Q: What does ωB97M-V//ωB97X-D3(BJ) give for e + BCl2(PH3) → PH3 + BCl2+ + 2e (dissociative ionization, gas phase) (remark: not checked against measurements)?
A: The thermochemical threshold energy at 0 K is 8.04 eV.

Q: What does CCSD(T)//ωB97X-D3(BJ) give for electron-impact polar dissociation of P(NH2) gas to NH2⁻ + P⁺ (remark: not checked against measurements; a ground state's spin is unsure)?
A: The thermochemical threshold energy at 0 K is 12.76 eV.

Q: What does DLPNO-CCSD(T)/CBS//B3LYP-D4 plus ωB97M-V/SMD solvation with no outer waters give for the aqueous complexation reaction [Au(H2O)4]3+ + C2H7NO = [Au(C2H8NO)(OH)(H2O)2]3+ + H2O (ligand, in any protonation state: ethanolamine) (remark: the same calculation in ωB97M-V/SMD missed its lab check; the method's mean absolute error on like measurements is 9.5 log units; a structure keeps a stray imaginary mode)?
A: The log10 of the binding constant at 25 °C is 29.8.

Q: What does harmonic transition-state theory on optB88-vdW//rev-vdW-DF2 give for CH2CCH2_ads → CH2CCH_ads + H_ads on silicon-terminated NiSi2(111) (remark: the same calculation in rev-vdW-DF2 missed its lab check on barriers)?
A: The log10 of the forward rate constant in s⁻¹ (200 °C) is -2.0, the log10 of the forward rate constant in s⁻¹ (300 °C) is 0.7, the log10 of the forward rate constant in s⁻¹ (400 °C) is 2.6, the log10 of the backward rate constant in s⁻¹ (300 °C, per site at unit coverages) is 6.2 and the log10 of the reaction probability per collision from the gas (300 °C) is -0.8.

Task: estimate the ωB97M-V//ωB97X-D3(BJ) result for the gas-phase dissociation n-C4H10 → nPr + CH3 (parent molecule: butane) (remark: not checked against measurements).
Answer: bond dissociation energy at 0 K 3.77 eV

Task: estimate the r2SCAN-D4//ωB97X-D3(BJ) result for gas-phase Br⁺ formation via e⁻ + MnBr → Mn + Br⁺ + 2e⁻ (remark: not checked against measurements; includes a large, rough spin-orbit shift).
Answer: thermochemical threshold energy at 0 K 15.34 eV

Q: What does r2SCAN meta-GGA give for the polar Pca2₁ phase of Hf0.5Zr0.5O2 with 6.25 cat.% Ho and compensating vacancies on 1.56% of O sites (fully relaxed, one Hf15Zr15Ho2O63 special quasirandom structure (SQS), single-domain, x_1 along the long axis and x_3 along P, with P referenced to fluorite) (remark: not checked against measurements)?
A: The piezoelectric constant d33 is -1.7 pm/V, the piezoelectric constant d31 is -2.8 pm/V, the piezoelectric constant d32 is -2.5 pm/V, the piezoelectric constant d15 is -3.1 pm/V, the piezoelectric constant d24 is 7.6 pm/V and the piezoelectric constant d33,f of a clamped film (along c) is -3.31 pm/V.

Q: What does r2SCAN meta-GGA give for the Σ19 (331)[1-10] symmetric tilt grain boundary in L12 Al3Sc?
A: The shortest Al-Al distance is 2.63 Å, the shortest Al-Sc distance is 2.78 Å and the shortest Sc-Sc distance is 3.85 Å.

Task: estimate the transition-state theory on rev-vdW-DF2//r2SCAN+rVV10 result for the reaction O-H* + Hf(OtBu)4 → O-Hf(OtBu)3* + tBuOH (Hf(OtBu)4 = tetrakis(tert-butoxo)hafnium) on hydroxylated m-ZrO2(-111) with 4.5 bridging OH/nm² (lateral cell area 1.33 nm², under 10 Pa of gas) (remark: this method missed its lab check on sticking probabilities; includes a rearrangement of the surface).
Answer: Arrhenius activation energy of the reaction from the adsorbed state (250 °C) 0.31 eV and log10 of the rate constant of the reaction from the adsorbed state in s⁻¹ (250 °C) 10.5

Task: estimate the DFT (PBEsol) result for perovskite SrTiO3 with 1 Zr for Ti in 4 formula units ((110) film at +2% biaxial strain, space group P1, pseudocubic axes a ≤ b, single domain at 0 K and fixed strain) (remark: the same calculation in r2SCAN+rVV10 missed its lab check; a very soft mode makes the permittivity uncertain normal to the film; for one orientation of the dopants; the cell is polar, so this may be a frozen ferroelectric's response; omits the quantum motion that keeps real SrTiO3 non-polar).
Answer: mean static permittivity 75.5, static permittivity normal to the film 84.2, static permittivity along a 103, static permittivity along b 73.1 and static permittivity along c 50.1

Task: estimate the optB88-vdW//rev-vdW-DF2 result for C2 adsorbed on Mo(321) (remark: the same calculation in rev-vdW-DF2 missed its lab check).
Answer: formation energy (against CH4(g) and H2(g)) 1.75 eV

Task: estimate the HSE06 hybrid DFT result for an oxygen divacancy in cubic Y2O3 (most stable geometry for each charge state) (remark: the supercell may bias an open shell's anisotropy; not checked against measurements).
Answer: slope of the formation energy with tensile biaxial strain in the (001) plane (charge -1, Fermi level at the valence band top, minimum over orientations) -63 meV/%, slope of the formation energy with tensile biaxial strain in the (001) plane (charge -1, Fermi level at the valence band top, maximum over orientations) -29 meV/%, slope of the formation energy with tensile strain under uniaxial stress along [110] (charge -1, Fermi level at the valence band top, minimum over orientations) -25 meV/% and slope of the formation energy with tensile strain under uniaxial stress along [110] (charge -1, Fermi level at the valence band top, maximum over orientations) -1 meV/%

Task: estimate the r2SCAN+rVV10 result for the reaction GeH3* → GeH2* + H* (decomposition of an adsorbed fragment; the group's H moves to a surface Si atom that is three or more bonds from its site, and its Ge atom bonds to a surface Si atom that is two bonds from its site) at the two atoms of one dimer (Si-GeH3 and Si-H) on otherwise clean Si(001)-2×1 with an in-plane strain of +1.5% (periodic surface cell, 2.44 nm²).
Answer: length of the new H-Si bond in the product 1.49 Å and length of the new Ge-Si bond in the product 2.47 Å

Task: estimate the HSE06-D3(BJ)//r2SCAN+rVV10 result for the reaction [CO2]H* + RuO4 → [CO2]ORuO2(OH)* at a full inhibitor layer of HCOOH (bound by HCOOH + NH2* → CHO2* + NH3; 4.3 per nm²) on a-Si3N4 surface bearing 4.3 NH2 groups and 4.3 NH groups per nm² (simulation cell cross-section 1.16 nm²) (remark: not checked against measurements; its edge-sharing tetrahedra may be unusually reactive; one patch of a glass that a learned potential made; the slab has a lower form).
Answer: transition-state energy (relative to the separated reactants) 0.30 eV, activation barrier (from the adsorbed state) 0.81 eV and reaction energy (from the separated reactants to the adsorbed products) -2.86 eV

Q: What does r2SCAN+rVV10 give for the removal of one surface atom as SiBr4(g) on initially bare Si0.5Ge0.5(100), with buckled dimers (p(2×2)), after adsorbing 8.2 Br per nm² (1.23 nm² cell) (remark: not checked against measurements; a rebuilt layer, which a real surface needn't reach; an upper bound; one random arrangement of the alloy)?
A: The removal energy (at the easiest site found, with any ligands taken from the surface) is 2.06 eV.

Task: estimate the r2SCAN with HSE06 band edges + a polaron self-interaction correction result for interstitial K in rutile (TiO2) (remark: a lower state may be missing; the host's gap is unsure).
Answer: transition level above valence band (+1/0) 3.18 eV and transition level below conduction band (+1/0) 0.20 eV

Q: What does r2SCAN+rVV10 give for one He atom in sp²-bonded a-BN (TS geometry at one supercell's bottleneck, ringed by 6 B and 6 N atoms and centred 1.81 Å from the nearest atom of the empty host, with a closest He–N contact of 2.02 Å) (remark: the glass is a bond-switching model)?
A: The harmonic wavenumber of the guest with the glass held still (highest mode) is 950 cm-1 and the harmonic wavenumber of the guest with the glass held still (2nd highest mode) is 620 cm-1.

Task: estimate the r2SCAN+rVV10 result for N-doped m-HfO2 (P21/c), 3.12% of anion sites substituted, with 1.56% compensating O vacancies (epitaxially constrained to the polar phase's +2% biaxially strained (001) plane, in its own most stable orientation, Hf32O61N2 cell).
Answer: effective coordination number of Hf 6.6, mean bond length of Hf 2.124 Å, effective coordination number of N 3.8, mean bond length of N 2.126 Å, effective coordination number of O 3.4 and mean bond length of O 2.126 Å

Q: What does HSE06 ΔSCF on r2SCAN+rVV10 geometries give for a surface O atom (bonded to H and Ga, and to Mo of the adsorbate; 0.4 Å below the adsorbate-free surface's top heavy atom; one of 2 alike) beside the adsorbed product of the step O-H* + MoO2Cl2 → O-MoO2Cl* + HCl on (010) β-Ga2O3 hydroxylated to 5.8 bridging and 5.8 terminal OH/nm² (0.73 nm⁻² coverage) (remark: its lab check passed, but had no case like this; the product may have lower forms)?
A: The core-level O 1s binding energy (from the vacuum level of the adsorbate-free surface, calibrated to one measured line) is 537.14 eV and the core-level O 1s binding-energy shift (relative to the substrate's own line) is 1.38 eV.

Q: What does transition-state theory on ωB97M-V//r2SCAN+rVV10 give for the reaction O-H* + O-GaMe2* → (O)2GaMe* + CH4 (later ligand exchange; following O-H* + GaMe3 → O-GaMe2* + CH4; the grafted Ga is bonded to one O and one OH of the surface) on amorphous SiO2 with 4.1×10¹⁴ OH/cm² (periodic surface cell, 1.45 nm²) (remark: r2SCAN+rVV10 missed its lab check on barriers; one patch of a glass that a learned potential made)?
A: The log10 of the rate constant of crossing the barrier in s⁻¹ (100 °C) is -4.9, the log10 of the rate constant of crossing the barrier in s⁻¹ (200 °C) is -1.1, the log10 of the rate constant of crossing the barrier in s⁻¹ (300 °C) is 1.3 and the log10 of the rate constant of crossing the barrier in s⁻¹ (400 °C) is 3.0.

Q: What does r2SCAN-D4/SMD//B3LYP-D4 give for silicon oxidation by aqueous H2O2 in the cluster approximation (Si-Si bond of Si(OH)3-SiH3) (explicit solvation by 6 extra waters, 1 molar etchant, oxidation in more than one elementary step) (remark: this method missed its lab check)?
A: The Gibbs energy of the reactant complex relative to the separated reactants (25 °C) is 8.1 kJ/mol, the Gibbs energy of the intermediate relative to the separated reactants (adduct, 25 °C) is 51.4 kJ/mol, the Gibbs energy of the second transition state relative to the separated reactants (Si-O forms, Si-Si breaks, O-O breaks and 2 H transfers, 25 °C) is 47.5 kJ/mol and the Gibbs energy of the product complex relative to the separated reactants (25 °C) is -534.1 kJ/mol.

Task: estimate the r2SCAN + a Boltzmann size-effect model result for B2 OsSi (single-crystalline, (001) top surface, in-plane current with I ⟂ [100], specularity parameter p = 0 at all surfaces) (remark: not checked against measurements; its bulk resistivity comes from a calculation that missed its lab check).
Answer: square-wire resistivity at 295 K (5 nm wide) 24.4 μΩ cm, square-wire resistivity at 295 K (10 nm wide) 14.6 μΩ cm and square-wire resistivity at 295 K (20 nm wide) 9.55 μΩ cm

Task: estimate the r2SCAN-D4/SMD//B3LYP-D4 result for the solution-phase oxidation by HO2⁻ of the Ge–Sn linkage in Ge(OH)3–SnH3 (a cluster mimicking GeSn, with water as solvent) (explicit solvation by 3 extra waters, 1 molar etchant, oxidation in more than one elementary step) (remark: this method missed its lab check).
Answer: Gibbs energy barrier at 25 °C (largest rise from the reactants or any minimum reached first) 14.2 kJ/mol and log10 of the Eyring rate per bond in s⁻¹ (25 °C, 1 mol/L of etchant) 10.3

Q: What does PBEsol (partly with r2SCAN force constants) + T-matrix and Boltzmann transport give for a F substitutional on P in GaP (1E20 defects/cm3 of charge +2, F relaxes away from the ideal site, phonon scattering by carriers not included) (remark: the same calculation in r2SCAN missed its lab check on dopants that give free carriers; the defect's scattering is probably a little low)?
A: The mean phonon-defect scattering rate from the force-constant change alone (0.5 THz) is 0.099 ns⁻¹, the mean phonon-defect scattering rate from the force-constant change alone (1 THz) is 2.2 ns⁻¹, the mean phonon-defect scattering rate from the force-constant change alone (1.5 THz) is 24 ns⁻¹, the mean phonon-defect scattering rate from the force-constant change alone (2 THz) is 110 ns⁻¹ and the mean phonon-defect scattering rate from the force-constant change alone (3 THz) is 71 ns⁻¹.